Simulation summary

α-cristobalite SiO2(101) with 4.9 single silanols per nm², C atom (in C4H12N2Si; bonded to 2 H and N) of the adsorbed product of the step O-SiH(NMe2)2* + H → O-SiH(NMe2)(NMeCH2)* + H2 (earlier: SiH(NMe2)3 binds at O-H and loses NMe2 as HNMe2), coverage 0.61 per nm² | r²SCAN on r²SCAN+rVV10 geometries (remark: the product may have lower forms) | ground-state Bader charge of C 0.28 e | net Bader charge of the core-ionized carbon atom, core-hole charge included -0.68 e | spin magnetic moment localised on the carbon site in the ground state (GS) 0.33 μ_B | local spin moment m_s(C) with the core hole present 0.22 μ_B | screening electrons gained by the adsorbate with the core hole (Bader count, which overstates charge transfer) 0.12
InGaZnO₄ quenched into the amorphous state at 3 K ps⁻¹, Zn atom (bonded to 4 O; 3.16 Å from the defect) at an O vacancy (charge 0; the missing O was bonded to 2 In and 1 Ga; nearest metals Ga at 1.5 Å, In at 1.8 Å, In at 2.4 Å, Zn at 3.2 Å and Zn at 3.2 Å) | HSE06 on r²SCAN geometries (remark: such values missed their lab check; a learned potential made the glass) | C_Q (e²qQ/h) of ⁶⁷Zn 20.7 MHz
bare TiN(100), reaction TiCl4 → TiCl3* + Cl* at a full inhibitor layer of bis(dimethylamino)dimethylsilane (bound by SiMe2(NMe2)2 → SiC4H12N* + C2H6N*; 1.1 per nm²), less one molecule per cell,, 1.78 nm² cell, gas at 10 Pa | transition-state theory on rev-vdW-DF2//r²SCAN+rVV10 (remark: not checked against measurements; its electronic state is in doubt; the product can fall back, so it assumes a further step that takes 1 s; with estimated vibrations) | log10 of the net turnover frequency in s⁻¹ at 150 °C, neglecting competing reactions -11.6 | log10 of the net turnover frequency in s⁻¹ at 250 °C, neglecting competing reactions -9.2 | log10 of the net turnover frequency in s⁻¹ at 350 °C, neglecting competing reactions -7.6
hydroxylated monoclinic HfO2(-111), with 2.3 terminal OH and 2.3 bridging OH per nm², band of the bend of OH bonded to two Hf (the 4th highest in wavenumber of 4 such; one mode per cell) at the reacting site after the step O-H* + SiMe3(NMe2) → O-SiMe3* + HNMe2, 1.3 nm² cell | rev-vdW-DF2 (remark: not checked against measurements; the product may have lower forms) | IR band intensity per simulation cell (electric field along the surface normal) 28 km/mol